Computed values

| Compound | Space group | System | Method | Remark | Critical engineering shear strain at the stress peak [%] |
|---|---|---|---|---|---|
| ZrAl3 | I4/mmm | D023 structure, in shear on (001) along [010], other stresses relaxed | RPBE | not checked against measurements | 22.8 |